Computed values

Crystal & Symmetry & System & Method & Remark & Result \\
\hline
Ga2Al2BAs5 & R3m & under biaxial strain of +0.5% in the (10-10) plane & r2SCAN+rVV10 & - & strain-induced change in total energy 0.567 meV per atom; average of the two in-plane principal stresses (tension taken as positive) 0.864 GPa \\
In6P3As2Sb & P3m1 & - & SCAN0 & - & theoretical band gap 0.60 eV \\
Pd4Te7Se & P3m1 & - & PBEsol & - & longitudinal sound velocity vl (polycrystalline) 3.584 km s⁻¹; shear sound speed (polycrystalline) 1.826 km s⁻¹; θD from elastic constants 213.3 K \\
PtPdAgSb & F-43m & - & AM05 & - & V/N 16.7 Å3/atom \\
CsRb3Br3I & Amm2 & - & PBEsol & - & formation energy per atom -1.81 eV atom⁻¹ \\
Sn5S4Se & R-3m & - & N12 & - & V/N 24.5 Å3/atom \\
MgY2Ir2 & Immm & at 1.5 GPa & r2SCAN & - & DOS within ~0.2 eV of EF 0.447 states/eV per atom \\
B2 FeSi & - & under biaxial strain of +2% in the (001) plane & PET-MAD-S 1.6 (machine-learned potential) & - & lowest q = 0 optical phonon frequency ν_opt (minus sign if imaginary) 322.4 1/cm \\
Hf2TiSe3S3 & P1 & pressure: 6 GPa & rVV10 & without LO-TO splitting & highest Γ-point phonon frequency 328 1/cm \\
ScGa2AlN4 & Pmm2 & - & TPSS & - & mh* (harmonic average over directions) 1.386 mₑ \\
Ba2TaSnO6 & P4/mmm & ε = +1.5% along [110], all other strain components zero & TM & - & DOS within ~0.2 eV of EF 0.100 states/eV per atom; strain-induced change in total energy 2.268 meV per atom; applied uniaxial stress (σ > 0 for tension) 3.850 GPa \\
Sn2Si3Ge3 & Pm & uniaxial strain ε = -1% along [001] & r2SCAN & - & V/N 24.3 Å3/atom \\
BaFeRhP2 & I-4m2 & - & TPSS & - & V/N 18.7 Å3/atom \\
SrVP2O8 & C2/m & - & PBEsol & - & bulk modulus K 72 GPa \\
In3P2As & Cm & - & r2SCAN & - & mh* (harmonic average over directions) 0.128 mₑ \\
RaBe2As2 & I4/mmm & - & HSE06 & - & theoretical band gap 0.85 eV \\